Calculated properties

With r2SCAN, we obtain for a substitutional nitrogen impurity (N_O) in amorphous In-Ga-Zn-O of composition In:Ga:Zn = 3:2:1 (n-type limit (EF at the CBM), references ½N₂ and ½O₂) (remark: a learned potential made the glass; not checked against measurements, and a related check on crystals missed) a standard deviation of the defect formation energy across sites (q = +1) of 0.46 eV and a standard deviation of the defect formation energy across sites (q = -1) of 0.32 eV.
Calculations on non-polar orthorhombic (Pbcn) HfO2 with Ti on 6.25% of the cation sites (clamped to the polar phase's (111) plane at +1% biaxial strain, in its own lowest orientation, one quasi-random Hf30Ti2O64 cell) with r2SCAN+rVV10 (remark: not checked against measurements) yield a shortest axis of the pseudocubic unit cell of 4.965 Å, a middle pseudocubic lattice parameter of 5.135 Å and a longest pseudocubic lattice constant of 5.492 Å.
Calculations on the etch step (*O)2Si(OH)2 + HF(g) → (*O)SiF(OH)2 + *OH (HF breaking the Si-O back bond, with a neighbouring group of the surface as the proton's relay) on hydroxylated (0001) surface of α-quartz SiO₂ with 9.7 geminal silanol groups nm⁻² (1.44 nm^2 surface supercell) with transition-state theory on HSE06-D3(BJ)//r2SCAN+rVV10 (remark: r2SCAN+rVV10 missed its lab check on barriers; a higher saddle may lie on the way) yield a log10 of the rate of passing over the activation barrier in s⁻¹ per available site, gas reactant at 1 Torr, 25 °C of -21.0, a log10 of the rate of passing over the activation barrier in s⁻¹ per available site, gas reactant at 1 Torr, 250 °C of -11.2, a log10 of the rate of passing over the activation barrier in s⁻¹ per available site, gas reactant at 1 Torr, 600 °C of -5.9, a log10 of the rate constant (s⁻¹) from the adsorbed state at 25 °C of -19.5, a log10 of the rate constant (s⁻¹) from the adsorbed state at 250 °C of -6.0 and a log10 of the rate constant (s⁻¹) from the adsorbed state at 600 °C of 1.2.
Calculations on an ordered monolayer of the sulfonic acid C18H38O3S (R-SO3H → RSO3* + H*, R = octadecyl, H* on a surface anion) on pristine m-HfO₂(001) with optB88-vdW on rev-vdW-DF2 geometries (remark: this kind of calculation missed its lab check; at one density or more, includes a rearrangement of the surface) yield a most favorable packing density by energy per molecule (2.53 or 3.79) of 3.79 molecules/nm².
With r2SCAN+rVV10, we obtain for the reaction AsH2* + H* → AsH* + H2(g) (elimination from an adsorbed fragment; the group's H leaves with the other site's H) at neighbouring atoms of two dimers in one row (Si-AsH2 and Si-H) on otherwise H-terminated Si(001)-(2×1) (periodic surface cell, 2.36 nm²) (remark: its electronic state is in doubt; the saddle may be that of another motion) a change in activation barrier due to zero-point energy of -0.09 eV.
With r2SCAN, we obtain for W at the Σ11 (113)[1-10] symmetric tilt grain boundary in fcc Rh (one solute atom per 0.84 nm²) (remark: not checked against measurements) an E_seg^FS (substitutional site in bulk Rh → most stable site on either fracture surface, negative = bound) of -0.08 eV.
Calculations on the reaction Ti(CH3CH(CH3)O)3N* → Ti(CH3CH(CH3)O)3* + N* on N/Ti-terminated TiN(100) with harmonic transition-state theory on r2SCAN+rVV10//rev-vdW-DF2 (remark: the same calculation in rev-vdW-DF2 missed its lab check on barriers; the saddle has no imaginary mode on a rigid slab) yield a log10 of the forward rate constant in s⁻¹ at 200 °C of -16.4, a log10 of the forward rate constant in s⁻¹ at 300 °C of -11.2 and a log10 of the forward rate constant in s⁻¹ at 400 °C of -7.5.
Calculations on a single Cu adatom at a close-packed Cu(100) step with Ti occupying half of the edge sites in alternation with PBEsol (remark: the added element's arrangement is assumed) yield a distance to the closest Cu atom at the foot of the step of 2.38 Å, an atoms-in-molecules (Bader) charge at the step foot of -0.07 e and a magnitude of the Hirshfeld spin moment at the step's foot of 0.01 μB.